Calculated properties

Formula; System; Theory; Remark; Lowest single-hop barrier (charge +2, the vacancy moves) [eV]
an O vacancy in amorphous InGaZnO4; mean over 8 sites with 2 Ga + 1 Zn around the O site; DFT-HSE06; "a learned potential made the glass; not checked against measurements"; 0.87